First-principles data

Calculations on NbW [Cmmm] with DFT-r2SCAN yield an average volume per atom of 16.8 Å3/atom.